[r2SCAN+rVV10] Ba3Nb2O2(PO4)4 (space group P-1), (001) surface: surface formation energy = 0.5 J/m^2